Crystal; Symmetry; System; Functional; Remark; Result
AlTa3C2; P6_3/mmc, hexagonal; aluminum-site gallium, 1 in 8; GGA-PBE; -; density of states N(E) averaged over approximately EF ± 0.4 eV 0.192 states/eV per atom
ordered Sc0.5In0.5ZrN2; R3m, rhombohedral; neutral indium-on-zirconium antisite defect (site 1 of 2), 32-atom cell; r2SCAN meta-GGA; -; density of states N(E) averaged over approximately EF ± 0.4 eV 0.164 states/eV per atom
W6NbTa5; Cm, monoclinic; -; revPBE; -; density of states N(E) averaged over approximately EF ± 0.4 eV 0.700 states/eV per atom
TaSTe; I-4m2, tetragonal; neutral missing tantalum atom, 24-atom cell; r2SCAN meta-GGA; doubtful; density of states N(E) averaged over approximately EF ± 0.4 eV 0.395 states/eV per atom
VTaTi2Si4; Pmm2, orthorhombic; vanadium-site lead, 1 in 4; GGA-PBEsol; -; density of states N(E) averaged over approximately EF ± 0.4 eV 0.606 states/eV per atom
W2MoN3; R32, rhombohedral; -; GGA-PBEsol; -; density of states N(E) averaged over approximately EF ± 0.4 eV 0.537 states/eV per atom
Li; P-3m1, trigonal; -; r2SCAN meta-GGA; -; density of states N(E) averaged over approximately EF ± 0.4 eV 0.431 states/eV per atom
Ta12S12AsSe11; P31m, trigonal; -; rev-vdW-DF2; doubtful; density of states N(E) averaged over approximately EF ± 0.4 eV 0.660 states/eV per atom
Pt3SSe5; R3; Bi substituting for Se (site 2 of 3), 20% Bi; r²SCAN+rVV10; -; density of states N(E) averaged over approximately EF ± 0.4 eV 0.276 states/eV per atom
Hf3ZrN4; P4/mmm; O substituting for N (next to 2 Hf and 4 Zr), 1 in 16; GGA-PBEsol; -; density of states N(E) averaged over approximately EF ± 0.4 eV 0.325 states/eV per atom
Nb5C2N3; P-6m2, hexagonal; neutral missing nitrogen atom (site 2 of 2), 40-atom cell; GGA-PBEsol; -; density of states N(E) averaged over approximately EF ± 0.4 eV 0.430 states/eV per atom
Si2CGe; Pmm2; -; GFN1-xTB (tight binding); -; density of states N(E) averaged over approximately EF ± 0.4 eV 0.087 states/eV per atom
hexagonal TaSi2; -; silicon-site gallium, 5.56% Ga; GGA-PBEsol; -; density of states N(E) averaged over approximately EF ± 0.4 eV 0.293 states/eV per atom
double perovskite WCoBa2O6; -; -; GGA-PBEsol; doubtful; "density of states N(E) averaged over approximately EF ± 0.4 eV 0.316 states/eV per atom; spin polarisation near the Fermi level -94.46 %"
MoN; P6_3/mmc, hexagonal; nitrogen-site sulfur, 1 in 16; GGA-PBE; -; density of states N(E) averaged over approximately EF ± 0.4 eV 0.448 states/eV per atom
CoTe; P6_3/mmc, hexagonal; cobalt-site iron, 6.25% Fe; DFT-LDA; doubtful: the average over energy may be far from the value at the Fermi level itself, and can even change the other way; density of states N(E) averaged over approximately EF ± 0.4 eV 0.871 states/eV per atom
Sr2Pd4As2BiP; P4mm, tetragonal; -; r2SCAN meta-GGA; -; density of states N(E) averaged over approximately EF ± 0.4 eV 0.434 states/eV per atom
NiPtFe6; P4/mmm, tetragonal; neutral nickel-on-platinum antisite defect, 32-atom cell; GGA-PBEsol; -; "density of states N(E) averaged over approximately EF ± 0.4 eV 1.021 states/eV per atom; spin polarisation near the Fermi level -47.98 %; total magnetic moment per cell 68.17 Bohr magnetons; highest spin moment of any atom 2.701 Bohr magnetons"
W2MoGeSi5; Cm; -; GGA-PBEsol; -; density of states N(E) averaged over approximately EF ± 0.4 eV 0.154 states/eV per atom
Al2Ru4NbTi; R-3m, rhombohedral; niobium-site molybdenum, 1 in 4; r2SCAN meta-GGA; doubtful; density of states N(E) averaged over approximately EF ± 0.4 eV 0.367 states/eV per atom
TiWMoC2; R3m; neutral H interstitial, 35-atom cell; DFT-LDA; -; density of states N(E) averaged over approximately EF ± 0.4 eV 0.572 states/eV per atom
SnCo2V; Fm-3m, cubic; vanadium-site tantalum, 1 in 8; GGA-PBEsol; doubtful; "density of states N(E) averaged over approximately EF ± 0.4 eV 0.895 states/eV per atom; spin polarisation near the Fermi level 38.98 %"
CrMo2TaN4; P-6m2, hexagonal; -; GGA-PBEsol; -; density of states N(E) averaged over approximately EF ± 0.4 eV 0.472 states/eV per atom
CdAg3; P6_3/mmc, hexagonal; neutral missing cadmium atom, 24-atom cell; r2SCAN meta-GGA; doubtful; density of states N(E) averaged over approximately EF ± 0.4 eV 0.296 states/eV per atom